* In3Ga2P4As [Imm2], -1.5% biaxial strain parallel to (001), zero out-of-plane strain: DFT (r2SCAN) (remark: without LO-TO splitting) ω_max(Γ) 365 1/cm
* Na3TaS2Se2 [Fmm2]: DFT (r2SCAN) (remark: without LO-TO splitting) ω_max(Γ) 433 1/cm